First-principles data

HSE06 on r2SCAN geometries run on amorphous InGaZnO_x (In/Ga/Zn molar ratio 2/1/3), Zn atom (bonded to 3 O; to 4 O without the defect; 2.60 Å from the defect) at interstitial H (charge +1; as a hydroxyl; nearest metals In at 2.5 Å, Zn at 2.6 Å, In at 2.6 Å, Zn at 2.7 Å and Zn at 2.8 Å) (remark: such values missed their lab check; a learned potential made the glass) finished: ⁶⁷Zn NMR quadrupolar coupling parameter C_Q = 49.4 MHz
HSE06 on r2SCAN geometries run on a-Ga-Zn-O (cation ratio Ga:Zn = 1:2), Zn atom (bonded to 5 O at 1.90 to 2.45 Å), pristine structure from quench run 4 (remark: such values missed their lab check; a learned potential made the glass) finished: ⁶⁷Zn NMR quadrupolar coupling parameter C_Q = 36.0 MHz
DFT-r2SCAN run on a-Ga-Zn-O (cation ratio Ga:Zn = 1:5), Zn atom (bonded to 4 O at 1.95 to 2.09 Å) (the lower in coupling of 2 such), pristine structure from quench run 6 (remark: such values missed their lab check; a learned potential made the glass) finished: ⁶⁷Zn NMR quadrupolar coupling parameter C_Q = 34.7 MHz, electric field gradient asymmetry parameter = 0.26
LAK on r2SCAN geometries run on a-Ga-Zn-O (cation ratio Ga:Zn = 2:1), Zn atom (bonded to 4 O; 3.26 Å from the defect) at an O vacancy holding two H (charge 0; as two H on metals; the missing O was bonded to 3 Ga; nearest metals Ga at 1.8 Å, Ga at 2.1 Å, Ga at 2.2 Å, Zn at 3.4 Å and Ga at 3.5 Å) (remark: such values missed their lab check; a learned potential made the glass) finished: ⁶⁷Zn NMR quadrupolar coupling parameter C_Q = 13.8 MHz